DFT results

The (101) surface of manganese distannide (#140) (Sn termination above Mn) was studied in r²SCAN, where its surface energy equals 0.71 J/m². Within r²SCAN, the (10-10) surface of Sc2Fe3Si (#194) (Sc2Fe termination above 2 Fe) is found to have a surface energy of 2.04 J/m². The (100) surface of A15 Nb3Sn (Pm-3n) (ending in half a plane of Nb over Nb2Sn) was studied in r²SCAN, where its surface energy equals 2.05 J/m². Within r²SCAN, the (101) surface of α-sodium tetrahydroaluminate (H termination above H, Al and H) is found to have a surface energy of 0.32 J/m². Within r²SCAN+U, the (100) surface of CoSn2O5 (Cmcm) (ending in CoSn2O5 over CoSn2O5) is found to have a surface energy of 0.98 J/m². Within r²SCAN+rVV10, the (111) surface of Ca3Au2Bi2 (#65) (Au termination above Ca) is found to have a surface energy of 0.75 J/m². Within r²SCAN+rVV10, the (101) surface of Sr7Bi3O2 (I4/mmm) (ending in half a plane of Sr over SrO) is found to have a surface energy of 0.59 J/m². Within r²SCAN+rVV10, the (001) surface of C8H40N4O16P4 (#14) (H (out of HO) termination above H, C (out of CH2O), 2 H, H (out of HN), a half layer of C, N (out of HN), 2 H, H2O (out of CH2O), O, O (out of HO) and O) is found to have a surface energy of 0.26 J/m². Within r²SCAN+rVV10, the (010) surface of Sr3Ge2As4 (P21/c) (ending in Sr2As over As) is found to have a surface energy of 0.91 J/m². The (100) surface of BaPtGe (#198) (Pt termination above Ba) was studied in r²SCAN, where its surface energy equals 0.95 J/m². The (211) surface of A15 Nb3Ga (Nb termination above NbGa) was studied in r²SCAN, where its surface energy equals 2.03 J/m². The (001) surface of CuAlCOCl4 (P-1) (ending in Cl over Cl and CuAlCO) was studied in r²SCAN+rVV10, where its surface energy equals 0.18 J/m². Within r²SCAN, the (001) surface of barium diazenide (#15) (a half layer of N termination above a half layer of N and Ba) is found to have a surface energy of 0.83 J/m². The (111) surface of MgSnF4 (P-1) (ending in SnF over F) was studied in r²SCAN, where its surface energy equals 0.34 J/m². The (100) surface of Cr2IrB2 (#58) (Cr termination above IrB2) was studied in r²SCAN, where its surface energy equals 2.83 J/m². The (0001) surface of CaAl2Ge2 (#164) (a half layer of Ca termination above Ge) was studied in r²SCAN, where its surface energy equals 1.01 J/m².